Calculated properties

| formula | space group | case | theory | result |
|---|---|---|---|---|
| chromium silicide (CrSi$_2$) | Fddd | +2% biaxial strain parallel to (001) | HSE06 hybrid DFT | lowest ω$_{opt}$(Γ) (< 0 if imaginary) 185.9 cm^-1 |
| Ga$_2$Al$_2$As$_3$Sb | R3m | - | r2SCAN meta-GGA | volume per atom 24.3 Å3/atom |
| sodium tantalum bismuth oxide (Na$_2$TaBiO$_6$) | R3 | -1.6% biaxial strain parallel to (10$\bar{1}$0) | MACE-MPA-0 (machine-learned potential) | volume per atom 12.8 Å3/atom |
| A15 Ta$_3$Au | - | -0.5% axial strain in the [001] direction | GGA-PBEsol | lowest ω$_{opt}$(Γ) (< 0 if imaginary) 73.16 cm^-1 |